HSE06 hybrid DFT gives a Mn interstitial defect in Si (charge 0, spin 3/2, about C3v symmetry, nucleus: Si with 4 Si at 2.32 to 2.38 Å and 1 Mn at 2.48 Å, 2.48 Å from the atom with the most spin) (remark: the isotropic part lacks core polarization) an isotropic ²⁹Si hyperfine coupling a of 4.89 MHz and an axial ²⁹Si hyperfine coupling b (A∥ = a + 2b) of 1.27 MHz. r2SCAN on HSE06 geometries predicts that a Si-site vacancy in 3C-SiC (space group F-43m, No. 216) (3C polytype, charge -1, spin 3/2, about Td symmetry, nucleus: Si with 4 C at 1.83 to 1.91 Å, 1.83 Å from the atom with the most spin, mean of 12 alike) (remark: the isotropic part lacks core polarization) has an isotropic ²⁹Si hyperfine coupling a of 8.52 MHz and an axial ²⁹Si hyperfine coupling b (A∥ = a + 2b) of -0.17 MHz. PBEsol on HSE06 geometries predicts that C on O's site next to N on O's site in alpha-quartz SiO2 (space group P3221) (charge 0, spin 1/2, about C1 symmetry, nucleus: Si with 3 O at 1.62 to 1.64 Å and 1 C at 1.87 Å, 1.87 Å from the atom with the most spin) (remark: the isotropic part lacks core polarization) has an isotropic ²⁹Si hyperfine coupling a of 22.4 MHz and an axial ²⁹Si hyperfine coupling b (A∥ = a + 2b) of -3.28 MHz. r2SCAN on HSE06 geometries gives O on N's site next to P on Si's site in β-Si3N4 (space group P63/m) (charge +1, spin 1/2, on the N site with 3 Si at a mean 1.73 Å, about Cs symmetry, nucleus: Si with 4 N at 1.71 to 1.79 Å, 2.76 Å from the atom with the most spin, mean of 2 alike) (remark: this charge is never the stable one; the isotropic part lacks core polarization) an isotropic ²⁹Si hyperfine coupling a of -5.12 MHz and an axial ²⁹Si hyperfine coupling b (A∥ = a + 2b) of -1.39 MHz.